formula	symmetry	system	theory	remark	surface energy γ [J m⁻²]
Cd1 Mg2 Se4 Zn1 (1 0 0)	I-42m	t_film = 5.9 Å	HSE06	-	1.00
Ge1 Ni1 O3 (0001)	R-3	t_film = 4.5 Å	vdW-DF-cx	doubtful: it includes the strain energy of another functional's geometry	1.12